vanadium platinum carbide V2PtC in P63/mmc, #194 / r2SCAN meta-GGA / volumetric mass density 10.96 g/cm^3 / E_compound − E_competing phases 21 meV/atom / energy of cohesion 6.30 eV per atom / DOS at the Fermi level 0.56 per eV per atom
Ba3O5Si in I4/mcm, #140 / Boltzmann equation in r2SCAN / relative coherence contribution to the lattice thermal conductivity at 300 K (BTE, r2SCAN) 28.11 % / ratio of κL in the most conductive direction to that in the least conductive at 300 K (Boltzmann transport, r²SCAN) 1.11 / lowest directional κL at 300 K (r2SCAN) 1.32 W/(m·K) / mean phonon Γ/ω at 300 K (r2SCAN BTE) 6.18 % / κl,avg (300 K, phonon BTE, r2SCAN) 1.42 W/(m·K)
dysprosium tin carbide Dy3SnC in Pm-3m, #221, (310) surface / r2SCAN meta-GGA / WF 2.9 eV
scandium platinum silicide ScPt2Si in Pnma, #62 / anisotropic Eliashberg theory in PBEsol / Tc (aniso. Eliashberg) 0.0 K
Ag2GeMgTe4 in I-4, #82, temperature: 900, carriers: electrons, doping: 19 / r2SCAN meta-GGA / μe (AMSET, 900 K, second-best axis) 36 cm2/V·s / fraction of electron scattering due to polar phonons in the pure crystal at 900 K 83 % / intrinsic electron–polar-phonon scattering rate at 900 K 83.1 per ps / AMSET-calculated mobility at 900 K for an electron concentration of 10¹⁹ cm⁻³ 27 cm2/V·s / electron conductivity σn at 900 K (10¹⁹ electrons/cm³, AMSET) 44 S/cm / peak n-type thermoelectric power factor S²σ at 900 K along the most favorable axis, from AMSET 13.0 μW/(cm K²)
Dion–Jacobson LaNb2O7Rb in Imma, #74 / an optimally tuned hybrid (PBE-based) / tuned SR EXX fraction 22.5 % / WF spread Ω for the orbital used to tune the hybrid 1.53 Å²
HgSb2 in P-3m1 / the Boltzmann equation for a metal (on r2SCAN's electron-phonon coupling, with PBEsol's spin-orbit correction) / electron λ_mfp (300 K, r2SCAN, any SOC correction applied) 5.9 nm / resistivity due to electron-phonon scattering at 300 K 38.69 micro-ohm cm / r2SCAN resistivity of a square wire of width 8 nm at 300 K, including any spin-orbit correction 55.2 micro-ohm cm / r2SCAN Drude scattering time τ of electrons at 300 K, including any SOC correction 5.5 fs / resistivity anisotropy ρ_max/ρ_min (r2SCAN, with any spin-orbit correction) 1.34 / phonon-limited resistivity at 300 K along the most conductive direction (r2SCAN, with any spin-orbit correction) 32.09 micro-ohm cm
niobium tin carbide Nb4SnC2 in Cmcm, #63 / the Boltzmann equation for a metal (on r2SCAN's electron-phonon coupling, with PBEsol's spin-orbit correction) / electron λ_mfp (300 K, r2SCAN, any SOC correction applied) 2.3 nm / ρph(300 K) from r2SCAN with any SOC correction 89.01 micro-ohm cm / r2SCAN resistivity of a square wire of width 8 nm at 300 K, including any spin-orbit correction 79.3 micro-ohm cm / r2SCAN Drude scattering time τ of electrons at 300 K, including any SOC correction 6.2 fs / maximum-to-minimum directional resistivity ratio 1.66 / ρel-ph (T = 300 K, lowest-resistivity direction) 66.52 micro-ohm cm
Li8SrAl4 in I4/mmm / r2SCAN meta-GGA / theoretical bandgap 0.0 eV
wurtzite AsGa / DD-RSH-CAM with spin-orbit coupling / theoretical energy by which the lowest direct gap exceeds the band gap with the DD-RSH-CAM functional 0.00 eV
Rb3CuO2 in P41212, (113) surface / r2SCAN meta-GGA (remark: may be polar) / surface energy 0.4 J/m^2
zinc beryllium selenide ZnBe3Se4 in R3m, #160 / r2SCAN meta-GGA / K0 75 GPa